{"formula": "NbRuSb half-Heusler", "xc": "the relaxation of a second structure type (r2SCAN)", "change in DFT band gap on transformation to the ZrBeSi-type structure [eV]": -0.57, "ΔV/V0 (original phase → ZrBeSi-type) [%]": -12.0}